{"compound": "NiTaO4", "space_group": "I41md", "system": "(110) surface, 4.6 Å film", "method": "HSE", "largest on-site spin moment [Bohr magnetons]": 0.992}
{"compound": "LiLa₂MoO₆", "space_group": "P2₁/c", "system": "neutral vacant Mo site (Va_Mo), 40-atom cell", "method": "r²SCAN", "remark": "doubtful: two programs disagree under PBEsol", "largest on-site spin moment [Bohr magnetons]": 0.530}
{"compound": "HCoOCl", "space_group": "P6₃mc", "system": "(112̄0)-oriented surface, 8.2 Å film", "method": "GGA-PBEsol", "largest on-site spin moment [Bohr magnetons]": 2.499}
{"compound": "Ca₂ScOsO₆", "space_group": "P2₁/c", "system": "(010)-oriented surface, 5.6 Å film", "method": "HISS", "remark": "not the ground state", "largest on-site spin moment [Bohr magnetons]": 1.532}